First-principles data

Task: estimate the ωB97M-V//ωB97X-D3(BJ) result for the gas-phase dissociation AsMe3⁺ → AsMe2⁺ + CH3 (remark: not checked against measurements).
Answer: fragmentation energy at 0 K 2.55 eV

Task: estimate the HSE result for a Ga dangling bond (backed by three N) with added Cl near the interface of SiO2 on the polar faces of GaN (distance from interface 1 0.7 Å, within GaN, (0001) Ga-face in contact with SiO2) (remark: one site in one model; the site was built around H, so may be tight; a lower structure may be missing; the passivant also bonds to other atoms; not checked against measurements).
Answer: dissociation energy for release of a free Cl atom, defect charge q = +1 in both initial and final states 0.72 eV, dissociation energy for release of a free Cl atom, defect charge q = 0 in both initial and final states 3.63 eV, BE w.r.t. free Cl atom (positive = bound, midgap E_F in GaN) 2.24 eV and binding energy with respect to free atomic chlorine for a Fermi level at the GaN conduction-band edge (positive means favourable) 3.63 eV

Task: estimate the r²SCAN result for a complex of O-site F and Al-site C in α-Al2O3 (R-3c) (charge 0, C1 symmetry, atom: the defect's C, with 3 O and 1 Al as neighbours).
Answer: maximum eigenvalue of the atom's 3×3 on-site Hessian block (all other atoms frozen) 34.0 eV/Å², second-largest eigenvalue of the single-atom Hessian (all other atoms frozen) 23.5 eV/Å² and self-force constant along the softest principal axis with the rest of the lattice frozen 21.4 eV/Å²

Q: What does r²SCAN on r²SCAN+rVV10 geometries give for a W atom (bonded to 2 O and 2 Cl) of gaseous dichlorodioxotungsten (WO2Cl2) (gas phase, single molecule)?
A: The W Bader charge (ground state) is 2.59 e and the W Bader charge (core-hole state, incl. hole charge) is 2.42 e.

Q: What does ωB97M(2) with measured sublimation enthalpies and rev-vdW-DF2's formation energy of the solid give for the reaction 3 IrF6(g) + 11/2 SiH2Cl2(g) → Ir3Si(s) + 9/2 SiF4(g) + 11 HCl(g) (remark: the same calculation in ωB97M-V missed its lab check)?
A: The ΔH_r at 298 K is -38.19 eV.

Q: What does HSE06 on r²SCAN+rVV10 geometries give for an m-Hf0.5Zr0.5O2 (010) slab in vacuum (P21/c, 6 cation layers) (plane-by-plane Hf/Zr ordering, uncovered surfaces) (remark: this method missed its lab check; the k-mesh can miss a band edge)?
A: The ionisation energy I from bulk E_v (mean of top and bottom faces) is 8.91 eV.

Task: estimate the BEEF-vdW on rescaled rev-vdW-DF2 geometries result for C absorbed interstitially just under the Si-terminated CoSi2(111) surface (C areal density 2.0 nm⁻², energetically preferred site in the top 2.58 Å of the solid) (remark: the same calculation in rev-vdW-DF2 missed its lab check on pure metals; the thin clean slab is slightly more stable with its upper planes slid).
Answer: energy of absorption of carbon with respect to gaseous CH4 minus 2 H2 (negative when exothermic) 3.03 eV and energy relative to the C adatom -0.24 eV

Task: estimate the LAK on r²SCAN geometries result for an H atom (of a hydroxyl; nearest O at 0.980 and 1.80 Å; its O has In at 2.09 Å (which has 5 O), In at 2.17 Å (6 O)) at interstitial H (charge +1; as a hydroxyl; nearest metals Zn at 2.3 Å, In at 2.6 Å, In at 2.8 Å, In at 2.9 Å and Zn at 3.2 Å) in amorphous In-Zn-O with In:Zn = 1:2 (remark: such values missed their lab check, which had only other elements; a learned potential made the glass).
Answer: electric quadrupole coupling constant C_Q of the ²H nucleus 0.242 MHz and electric-field-gradient (EFG) asymmetry η 0.11

Task: estimate the HSE06-D3(BJ)//r²SCAN+rVV10 result for the reaction Ge2H6(g) → GeH3* + GeH3* (dissociative adsorption) at the two atoms of the upper terrace's last dimer (bare Si and bare Si) on Si(001)-(2×1) with SB steps having rebonded edges and H passivation away from the reaction site (surface supercell of 4.73 nm²) (remark: r2SCAN+rVV10 missed its lab check on barriers).
Answer: E_a (relative to the adsorbed state) 0.56 eV, apparent barrier referenced to separated reactants 0.03 eV and overall energy barrier (largest rise from any state to a later one) 0.56 eV

Q: What does harmonic transition-state theory on optB88-vdW//rev-vdW-DF2 give for the reaction Mo(N(CH3)2)4* → Mo(N(CH3)2)3* + N(CH3)2* on Mo(321) (remark: the same calculation in rev-vdW-DF2 missed its lab check on barriers; no saddle, as the path falls straight to the products)?
A: The log10 of the forward rate coefficient in s⁻¹ at 200 °C is 11.6, the log10 of the forward rate coefficient in s⁻¹ at 300 °C is 11.8, the log10 of the forward rate coefficient in s⁻¹ at 400 °C is 11.9, the log10 of the backward rate constant in site⁻¹ s⁻¹ at 300 °C and unit coverages is -8.0 and the log₁₀ of the surface reaction probability per collision from the gas phase at 300 °C is 0.0.

Task: estimate the r²SCAN+rVV10 result for monoclinic (P21/c) HfO2 with Al on 12.5% of the cation sites and compensating vacancies on 3.12% of the O sites, with the dopants clustered on neighbouring sites (fully relaxed Hf28Al4O62 supercell) (remark: not checked against measurements).
Answer: min(a_pc, b_pc, c_pc) 5.072 Å, intermediate pseudocubic lattice parameter 5.109 Å and longest pseudocubic lattice parameter 5.253 Å

Task: estimate the r²SCAN result for an O atom (bonded to 3 In and 1 Zn; 3.89 Å from the defect) at interstitial H (charge -1; as H on metal; nearest metals In at 1.7 Å, Zn at 2.4 Å, Zn at 2.4 Å, Zn at 2.5 Å and In at 2.8 Å) in amorphous In-Ga-Zn oxide (In:Ga:Zn = 3:1:2) (remark: such values missed their lab check; a learned potential made the glass; usually not the lowest form at this charge).
Answer: ¹⁷O quadrupolar coupling constant C_Q 1.18 MHz and electric-field-gradient (EFG) asymmetry η 0.80

Task: estimate the r²SCAN+rVV10 result for the reaction Si-C + H2 → Si-H + H-C of one molecule with one Si-C bond in Si36N22C28H54 model of a-SiCN:H at 39 at% H (at one 1.89 Å bond picked as typical, with the attacked Si bonded to 1 N and 3 C, and the leaving C to 4 Si at angles of 89°, 104° and 132° to the bond, in the product) (remark: the glass is a bond-switching model).
Answer: d(Si–C) between the attacked and leaving atoms 2.99 Å, Si···H separation of the attacked centre and the guest molecule's attacking atom 1.49 Å, distance between the attacking H of the molecule and the transferred H 1.54 Å and C(leaving)–H(transferred) distance 1.08 Å

Q: What does DD-PBE0 on r²SCAN+rVV10 geometries give for the Ruddlesden–Popper (RP) compound Ca2HfO4 (Pbca film, +2% equibiaxial strain in the (001) film plane) (remark: not checked against measurements)?
A: The calculated bandgap energy is 6.6 eV.

Q: What does r²SCAN-D4//ωB97X-D3(BJ) give for gaseous MoClBr4 (name: tetrabromochloromolybdenum) (remark: not checked against measurements; a ground state's spin is unsure)?
A: The adiabatic ionization energy (AIE) is 8.53 eV.

Q: What does rev-vdW-DF2 give for CF2 adsorbed on Rh(111) (remark: this method missed its lab check)?
A: The formation energy relative to HF(g), CH4(g) and H2(g) is 1.88 eV.

Q: What does r²SCAN give for an O atom (bonded to 1 In, 1 Ga and 1 Zn at 1.79 to 2.14 Å) in underdense amorphous InGaZnO4 of density 5.53 g/cm³ (no defects, quench #8) (remark: such values missed their lab check; a learned potential made the glass)?
A: The ¹⁷O quadrupolar coupling constant C_Q is 5.40 MHz and the electric-field-gradient (EFG) asymmetry η is 0.49.

Task: estimate the B2GP-PLYP-D3(BJ)//ωB97X-D3(BJ) result for the Rh(CO)3⁺ + SiH3 + 2e⁻ channel in electron ionization of gas-phase Rh(SiH3)(CO)3 (remark: not checked against measurements).
Answer: thermochemical onset at 0 K 10.57 eV

Task: estimate the HSE result for interstitial Si in zinc-blende AlP (q = +2) (remark: its small supercell probably lowers the symmetry; rough, as an atom is too loosely held to be harmonic).
Answer: Si self-force constant (same in all directions) 5.7 eV/Å²

Q: What does r²SCAN+rVV10 give for a surface Si atom (bonded to 4 O; 3.0 Å below the surface's top heavy atom; one of 7 alike) of α-quartz SiO2(0001) with 9.7 F per nm²?
A: The Si-O bond length (min) is 1.61 Å and the largest bonded Si–O distance is 1.62 Å.

Task: estimate the transition-state theory on HSE06-D3(BJ)//r²SCAN+rVV10 result for the reaction Mg(C5H5)2(g) + H* → MgC5H5* + C5H6(g) (exchange with a surface group; the molecule's C atom bonds to the surface group's H atom, and the rest of the molecule stays on the surface) at a surface Ga atom on H-covered GaN(0001) surface (H coverage of 3/4 monolayer, surface supercell of 1.05 nm²) (remark: not checked against measurements; crowded by its periodic images; other bonds change too; the products lie above the transition state).
Answer: log10 of the rate coefficient in s⁻¹ for crossing the barrier out of the adsorbed state at 700 °C 5.9, log10 of the rate coefficient in s⁻¹ for crossing the barrier out of the adsorbed state at 900 °C 7.1 and log10 of the rate coefficient in s⁻¹ for crossing the barrier out of the adsorbed state at 1100 °C 7.9

Task: estimate the rev-vdW-DF2 result for the dissociation of adsorbed CH3NCH2 into adsorbed CH3NCH and H on Si/Ti-terminated C54 TiSi2(131) (a < b < c setting) (remark: this method missed its lab check).
Answer: transition-state energy relative to the adsorbed reactant 0.60 eV and energy of the activated complex relative to the reactant in the gas phase -1.62 eV

Task: estimate the ωB97M-V/SMD//B3LYP-D4 with no outer waters and a literature proton hydration energy result for the solution-phase equilibrium [Cd(H2PO4)(H2O)5]⁺ ⇄ [Cd(HPO4)(H2O)5] + H⁺ (solvent: water) (ligand, in any protonation state: phosphate) (remark: this method missed its lab check; the method's mean absolute error on like measurements is 4.1 log units).
Answer: ionisation constant pKa at 25 °C 5.6 and standard Gibbs energy of reaction (Δ_rG°) at 25 °C 31.8 kJ mol⁻¹

Q: What does PBEsol on HSE06 geometries give for N on O's site in HfO2 (Pca21) (charge +2, spin 1/2, on the O site with 3 Hf at a mean 2.10 Å, about C1 symmetry, nucleus: Hf with 7 O at 2.03 to 2.42 Å, 3.22 Å from the atom with the most spin) (remark: the electron may be partly the host's own)?
A: The integrated spin magnetization in the atom's Voronoi volume is 0.010 electrons.